Computed values

[DFT-PBE] HfSnO4 in Pmmn: formation energy = -2.43 eV/atom
[MACE-MPA-0 (machine-learned potential)] HfZrTiN3 in P3m1, #156: bulk modulus = 260 GPa
[AM05] BeZnS2 in R3m, +2% biaxial strain in the (0001) plane: mean electron effective mass = 0.39 m_e
[MACE-MPA-0 (machine-learned potential)] NbMo2CrN4 in P-6m2, #187: formation energy = -0.55 eV/atom